Simulation summary

crystal & space group & case & theory & remark & result \\
\hline
CaTi2O4 & Cmcm & Ag substituting for Ca, 1 in 6 & LDA & doubtful: it includes the strain energy of another functional's geometry & substitution energy 4.74 eV \\
Y2AuAg3 & P4mm & Sr substituting for Y (next to 6 Ag and 4 Au), 1 in 8 & r²SCAN+SOC & - & near-Fermi-level density of states (DOS, window half-width ≈ 0.4 eV) 0.359 states/eV per atom \\
MnFe2CoNi2 intermetallic & P4/mmm & (110) facet, thickness t = 5.2 Å & LDA & - & computed band gap 0.00 eV \\
TaHf2SSe5 & P3m1 & - & HSE12s & - & near-Fermi-level density of states (DOS, window half-width ≈ 0.4 eV) 0.222 states/eV per atom \\
Hg2SeTe & Pmn21 & (100) surface, 13.4 Å film & TASK & - & valence band maximum below the vacuum level 5.21 eV \\
LaCuO3 & R-3c & neutral La-on-Cu antisite, 40-atom cell & r²SCAN & - & mean radial displacement of the defect's first coordination shell (positive outward) 0.245 Å; maximum atomic displacement in the host lattice 0.328 Å \\
vanadium silver oxide (V2AgO6) & P-1 & (100) facet, thickness t = 6.9 Å & SevenNet-0 (machine-learned potential) & - & E_surf 0.27 J m-2 \\
Co11Pd3Ni2 intermetallic & Pm & - & r²SCAN & - & a-axis length 5.144 Å; b lattice parameter 4.102 Å; cell parameter along the c axis 9.144 Å \\
FrNa2Bi & Pmmn & (010) surface, 7.6 Å film & r²SCAN & - & E_vac − E_CBM 2.24 eV \\
Sb4Te3 & R-3m & Ta substituting for Sb (6-fold site), 1 in 16 & HSE & doubtful: the moment doesn't fit the electron count, so bands are partly filled on this k-mesh & total spin magnetic moment of the cell 2.251 Bohr magnetons; largest atomic spin magnetic moment 1.366 Bohr magnetons \\
Mg3RuPd2Sn3 & P-62m & (10-10) surface, 6.6 Å film & GGA-PBEsol & - & work function 4.29 eV \\
Mg2Pb2SnS5 & R3m & (11-20) surface, 7.9 Å film & r²SCAN+rVV10+SOC & doubtful: it includes the strain energy of another functional's geometry & E_surf 0.44 J m-2 \\
lanthanum palladium germanide (La2Pd5Ge2) & P4/mmm & neutral palladium-on-germanium antisite defect, supercell size: 36 atoms & GGA-PBEsol & - & near-Fermi-level density of states (DOS, window half-width ≈ 0.4 eV) 0.441 states/eV per atom \\
Si7CGe6 & R3 & boron at the silicon position (site 2 of 3), 1 in every 14 substituted & LDA & doubtful: it includes the strain energy of another functional's geometry & substitution energy 1.10 eV \\
zirconium niobium tungsten nitride (ZrNbW2N4) & P-6m2 & (11-20) facet, thickness t = 4.4 Å & vdW-DF-cx & doubtful: it includes the strain energy of another functional's geometry & E_surf 2.49 J m-2 \\
Ag3Ga2 intermetallic & R-3 & (0001) facet, thickness t = 10.7 Å & r²SCAN+SOC & - & work function 4.01 eV \\
Rb3PoH & R-3m & selenium at the polonium position, 1 in every 7 substituted & HSE & - & computed widest band gap in the vicinity of the Fermi level 2.840 eV; computed energy separation between the highest filled and lowest empty states 2.840 eV \\
(11-20)-oriented SnPb3S3Se surface & R3m & thickness t = 10.4 Å & PET-OMAD-S (machine-learned potential) & doubtful: the cell's symmetry or starting geometry may have kept it from a lower structure & E_surf 0.47 J m-2 \\
strontium platinum gallium silicide (Sr2Pt4Ga3Si) & C222 & zinc at the gallium position (4-fold site), 1 in every 9 substituted & r²SCAN & - & cell parameter along the c axis 9.917 Å; mean dopant-site bond length (CN = 4) 2.521 Å; change in cell volume per atom -0.081 % \\
Sr5Ga2 & C2/c & - & PET-OMAD-S (machine-learned potential) & - & lowest optical phonon frequency at Γ (imaginary shown as negative) 38.74 cm^-1 \\
NaBaHgBi intermetallic & F-43m & (110) facet, thickness t = 14.1 Å & GGA-PBEsol & - & E_vac − E_CBM 2.91 eV \\
Rb2NaLaF6 & I4/m & (100) surface, 12.7 Å film & HISS & doubtful: it includes the strain energy of another functional's geometry & E_surf 0.43 J m-2 \\
ordered Mg0.5Cd0.5I2 & P2/m & atomically thin sheet, 1-layer-thick film & rev-vdW-DF2 & - & valence band maximum below the vacuum level 6.45 eV \\
Zn3Mg2S4Se & I-4m2 & - & PET-MAD-S 1.6 (machine-learned potential) & - & shear modulus (VRH average) 26.65 GPa; VRH Young's modulus 70.32 GPa; elastic constant C11 110.5 GPa; elastic constant C12 29.40 GPa; elastic constant C13 53.77 GPa; elastic constant C33 89.50 GPa \\
(101)-oriented Ba2TeH2 surface & I4/mmm & thickness t = 12.4 Å & r²SCAN & - & valence band maximum below the vacuum level 2.77 eV \\
tungsten molybdenum oxide (WMo2O6) & P42/mnm & (100) facet, thickness t = 7.4 Å & GAM & - & near-Fermi-level density of states (DOS, window half-width ≈ 0.2 eV) 0.461 states/eV per atom \\
TaHfS2Te2 & P3m1 & - & N12 & - & near-Fermi-level density of states (DOS, window half-width ≈ 0.4 eV) 0.452 states/eV per atom \\
LaCuIn intermetallic & P-62m & (10-10) facet, thickness t = 19.3 Å & BEEF-vdW & doubtful: it includes the strain energy of another functional's geometry & E_surf 1.04 J m-2 \\
La3B2N4 & - & (100) film, about 7 Å thick, with Y for the outermost La & HSE & - & computed band gap 0.00 eV \\
BaPd5 intermetallic & P6/mmm & lanthanum at the barium position, 1 in every 6 substituted & GGA-PBEsol & - & substitution energy -1.40 eV \\
cesium gold bromide (Cs3Au2Br) & P4/mmm & (101) facet, thickness t = 8.0 Å & GGA-PBEsol & - & E_surf 0.30 J m-2 \\
magnesium cadmium indium oxide (MgCdIn4O8) & R3m & neutral indium vacancy defect (4-fold site), 28-atom cell, chemical potentials of the pure elements & HSE & doubtful: it includes the strain energy of another functional's geometry & defect formation energy 9.07 eV \\